| Compound | System | Method | Remark | Vertical ionisation energy (VIE) [eV] | First adiabatic ionization energy [eV] | Vertical electron affinity EA_v [eV] | Adiabatic EA [eV] | First VDE of the corresponding monoanion [eV] |
|---|---|---|---|---|---|---|---|---|
| gaseous InMe(dmp) | name: (3-dimethylaminopropyl)(methyl)indium | B2GP-PLYP-D3(BJ)//ωB97X-D3(BJ) | not checked against measurements | 5.83 | 4.83 | 0.30 | 0.83 | 1.21 |